{"compound": "BaSi4O9", "space_group": "C2/m", "method": "r²SCAN", "density [g/cm³]": 3.21, "energy above competing phases [meV/atom]": 16, "cohesive energy [eV/atom]": 6.40}
{"compound": "ScAlO₃ (scandium orthoaluminate)", "space_group": "R3̄", "method": "LDA", "density [g/cm³]": 4.10, "energy above competing phases [meV/atom]": 68, "experimental value": "ScAlO3 (perovskite, Pnma): density 4.28 g/cm³"}
{"compound": "As₂K₂Si", "space_group": "Ibam", "method": "r²SCAN+rVV10", "density [g/cm³]": 2.94, "energy above competing phases [meV/atom]": -87, "cohesive energy [eV/atom]": 3.14}
{"compound": "Al₂As₂Ba", "space_group": "P6₃/mmc", "method": "LDA", "density [g/cm³]": 4.50, "energy above competing phases [meV/atom]": 69, "states at Fermi level [per eV per atom]": 0.07}
{"compound": "Ag12Ti5SnS18", "space_group": "P1", "method": "r²SCAN+rVV10", "density [g/cm³]": 5.18, "energy above competing phases [meV/atom]": 37, "cohesive energy [eV/atom]": 4.07}
{"compound": "CaRhSi", "space_group": "Pnma", "method": "r²SCAN", "density [g/cm³]": 5.28, "energy above competing phases [meV/atom]": 56, "cohesive energy [eV/atom]": 4.91, "states at Fermi level [per eV per atom]": 0.43}
{"compound": "BaCuO₃RaScTe", "space_group": "P4/nmm", "method": "r²SCAN+rVV10", "density [g/cm³]": 6.99, "energy above competing phases [meV/atom]": 32, "cohesive energy [eV/atom]": 5.51}
{"compound": "C₅Sc₂Zr₃", "space_group": "R3̄m", "method": "r²SCAN", "density [g/cm³]": 5.42, "energy above competing phases [meV/atom]": 107, "cohesive energy [eV/atom]": 7.05, "states at Fermi level [per eV per atom]": 0.43}
{"compound": "KGe3TaO9", "space_group": "P-6c2", "method": "r²SCAN", "density [g/cm³]": 4.47, "cohesive energy [eV/atom]": 5.49}
{"compound": "CuGaO₂ (copper(I) gallium oxide)", "space_group": "Pna2₁", "method": "r²SCAN+rVV10", "density [g/cm³]": 5.87, "energy above competing phases [meV/atom]": 185, "cohesive energy [eV/atom]": 4.58, "experimental value": "CuGaO2 (R-3m): density 6.034 g/cm³ (X-ray)"}
{"compound": "AlNSZn", "space_group": "Pca2₁", "method": "r²SCAN", "density [g/cm³]": 4.03, "energy above competing phases [meV/atom]": 192, "cohesive energy [eV/atom]": 4.32}
{"compound": "CsAg", "space_group": "Fm-3m", "method": "r²SCAN+rVV10", "density [g/cm³]": 3.87, "energy above competing phases [meV/atom]": 238, "cohesive energy [eV/atom]": 1.74}
{"compound": "VCoGa2", "space_group": "Fm-3m", "method": "r²SCAN+rVV10", "density [g/cm³]": 8.05, "energy above competing phases [meV/atom]": 126, "cohesive energy [eV/atom]": 4.19, "states at Fermi level [per eV per atom]": 0.39}
{"compound": "GeO₅Sr₃", "space_group": "P4/ncc", "method": "r²SCAN+rVV10", "density [g/cm³]": 5.09, "energy above competing phases [meV/atom]": 5, "cohesive energy [eV/atom]": 5.54}
{"compound": "CSi₇", "space_group": "P4̄3m", "method": "r²SCAN", "density [g/cm³]": 2.50, "energy above competing phases [meV/atom]": 261, "cohesive energy [eV/atom]": 4.85, "states at Fermi level [per eV per atom]": 0.02}
{"compound": "FSbTh", "space_group": "P6̄m2", "method": "r²SCAN+rVV10", "density [g/cm³]": 9.04, "energy above competing phases [meV/atom]": 22, "cohesive energy [eV/atom]": 5.83, "states at Fermi level [per eV per atom]": 0.04}